| crystal | system | method | remark | reaction energy (each species adsorbed separately) [eV] |
|---|---|---|---|---|
| step with initial state cyclo[C(C)CCHCHCHCH]* and final state CCHCHCHCHCC* on Mo (110) | - | rev-vdW-DF2 | not checked against measurements | -0.69 |
| reaction N2H4* + O* → NH2NH* + OH* on Ru(0001) precovered with 11.8 O per nm² | in-plane cell area 1.02 nm² | rev-vdW-DF2 | not checked against measurements | -0.31 |